We ran LC-ωPBE-D3(BJ)/SMD//B3LYP-D4 on the aqueous cleavage of the Ge-Si bond of Ge(SiH3)F2-SiH3 (a cluster model of SiGe) by HF2⁻ (3 further explicit waters, etchant at 1 mol/L, associative path) (remark: this method missed its lab check) and found that its Gibbs free energy of association of the separated reactants into the reactant complex at 25 °C is 16.7 kJ mol⁻¹, its free energy of TS1 with respect to the isolated reactants at 25 °C (Ge–O formation with 2 H transfers) is 59.0 kJ mol⁻¹, its Gibbs free energy of the first intermediate (adduct) relative to the separated reactants at 25 °C is 40.7 kJ mol⁻¹, its Gibbs energy of the second transition state relative to the separated reactants (Ge-F forms, Ge-O breaks and H transfer, 25 °C) is 64.2 kJ/mol, its ΔG(IM2) relative to isolated reactants (adduct, T = 25 °C) is 16.1 kJ mol⁻¹ and its G_rel of TS3 (Ge–F formation + H transfer, 25 °C, zero at isolated reactants) is 91.7 kJ mol⁻¹. We ran LC-ωPBE-D3(BJ)/SMD//B3LYP-D4 on the aqueous cleavage of the Si-O bond of Si(CH2SiH3)(OH)2-OSiH3 (a cluster model of a low-k film or a silane's monolayer) by acid hydrolysis with H3O⁺ (associative pathway, 3 additional explicit waters, etchant concentration 1 mol/L) (remark: this method missed its lab check; probably too high, as the hydronium must stay beside the bond) and found that its Gibbs free energy of association of the separated reactants into the reactant complex at 25 °C is 35.1 kJ mol⁻¹, its relative Gibbs energy of TS1 (Si-O bond forming and H transfer, 25 °C, separated reactants taken as zero) is 99.7 kJ mol⁻¹, its Gibbs free energy of the intermediate (adduct) relative to the separated reactants at 25 °C is 80.8 kJ mol⁻¹, its Gibbs free energy ΔG at 25 °C of the second transition state, in which the Si–O bond breaks and H is transferred, referenced to infinitely separated reactants is 91.2 kJ mol⁻¹ and its free energy of the product complex with respect to the isolated reactants at 25 °C is 52.8 kJ mol⁻¹. We ran ωB97M-V/C-PCM//B3LYP-D4 on OH⁻-mediated cleavage of the P-O bond of PH(O)(OCH₂CH₃)-OCH₂CH₃ in water (associative pathway, 3 additional explicit waters, etchant concentration 1 mol/L) (remark: this method missed its lab check) and found that its Gibbs free energy of association of the separated reactants into the reactant complex at 25 °C is 36.3 kJ mol⁻¹, its Gibbs energy of activation Δ‡G for TS1 measured from the isolated reactants (formation of the P-O bond, 25 °C) is 66.1 kJ mol⁻¹, its Gibbs free energy of the intermediate (adduct) relative to the separated reactants at 25 °C is 41.5 kJ mol⁻¹, its free energy of the second transition state (P–O bond breaking and 2 hydrogen transfers) with respect to the isolated reactants at 25 °C is 50.4 kJ mol⁻¹ and its free energy of the product complex with respect to the isolated reactants at 25 °C is -68.4 kJ mol⁻¹. We ran ωB97M-V/C-PCM//B3LYP-D4 on the breaking of the Ge-Si bond in a cluster model of SiGe, Ge(SiH₃)(OH)₂-SiH₃, by HF with H₃O⁺ participation in the aqueous phase (3 extra explicit H2O, [preassociated etchant] = 1 M, associative mechanism) (remark: this method missed its lab check) and found that its Gibbs free energy of association of the separated reactants into the reactant complex at 25 °C is 3.4 kJ mol⁻¹, its relative Gibbs energy of TS1 (Ge-F bond forming and H transfer, 25 °C, separated reactants taken as zero) is 4.7 kJ mol⁻¹, its Gibbs free energy of the first intermediate (adduct) relative to the separated reactants at 25 °C is -8.5 kJ mol⁻¹, its free energy of intermediate 2, with the bond cleaved and a new group on the centre, relative to the isolated reactants at 25 °C is 177.2 kJ mol⁻¹ and its free energy of the product complex with respect to the isolated reactants at 25 °C is -31.9 kJ mol⁻¹. When the reaction of the F⁻ ion with SiH(SiH₃)₂-H (a cluster model of Si) in water that breaks the Si-H bond (associative pathway, 2 additional explicit waters, etchant concentration 1 mol/L) is calculated with DLPNO-CCSD(T)/CBS//B3LYP-D4 plus ωB97M-V/SMD solvation (remark: this method missed its lab check), the Gibbs free energy of association of the separated reactants into the reactant complex at 25 °C is 31.1 kJ mol⁻¹, the Gibbs energy of activation Δ‡G for TS1 measured from the isolated reactants (formation of the Si-F bond, 25 °C) is 57.0 kJ mol⁻¹, the Gibbs free energy of the intermediate (adduct) relative to the separated reactants at 25 °C is 47.7 kJ mol⁻¹, the ΔG(TS2, Si–H cleavage + H transfer) vs. separated reactants at 25 °C is 118.6 kJ mol⁻¹ and the free energy of the product complex with respect to the isolated reactants at 25 °C is -9.9 kJ mol⁻¹. We ran PBE0-D3(BJ)/SMD//B3LYP-D4 on the TaO(OH)₂-NHTaO(OH)₂ + OH⁻ reaction in water (Ta–N cleavage, cluster model of an oxidized Ta nitride surface) (3 extra explicit H2O, [etchant] = 1 M, hydrolysis pathway) (remark: this method missed its lab check; includes the metal's uptake of water; the metal may hold too few waters; forms with a further bridge, which can be much lower, were left out) and found that its Gibbs free energy of association of the separated reactants into the reactant complex at 25 °C is -133.0 kJ mol⁻¹, its relative Gibbs free energy of the Ta–N cleavage TS at 25 °C (separated reactants = 0) is -102.5 kJ mol⁻¹ and its free energy of the product complex with respect to the isolated reactants at 25 °C is -147.7 kJ mol⁻¹. When the aqueous cleavage of the Si-H bond of Si(OSiH3)3-H (a cluster model of silicon's native oxide) by water (associative mechanism, in pure water, 3 extra water molecules treated explicitly) is calculated with ωB97M-V/C-PCM//B3LYP-D4 (remark: this method missed its lab check), the Gibbs free energy of association of the separated reactants into the reactant complex at 25 °C is 31.4 kJ mol⁻¹, the free energy of TS1 with respect to the isolated reactants at 25 °C (Si–O formation with 2 H transfers) is 98.7 kJ mol⁻¹, the Gibbs free energy of the intermediate (adduct) relative to the separated reactants at 25 °C is 88.6 kJ mol⁻¹, the ΔG(TS2, Si–H cleavage + H transfer) vs. separated reactants at 25 °C is 117.7 kJ mol⁻¹ and the free energy of the product complex with respect to the isolated reactants at 25 °C is -68.2 kJ mol⁻¹. When hydrolytic scission by liquid water of the phosphorus–oxygen bond in PO(OH)₂-OPO(OH)₂ (a cluster representing phosphorus-doped silica glass) (+3 explicit H2O, pure H2O, direct, no adduct) is calculated with PBE0-D3(BJ)/SMD//B3LYP-D4 (remark: this method missed its lab check), the Gibbs free energy of association of the separated reactants into the reactant complex at 25 °C is -51.1 kJ mol⁻¹, the Gibbs energy of activation Δ‡G at 25 °C referenced to the separated reactants (P–O bond making and breaking, 3 hydrogen transfers) is 56.7 kJ mol⁻¹ and the free energy of the product complex with respect to the isolated reactants at 25 °C is -76.5 kJ mol⁻¹.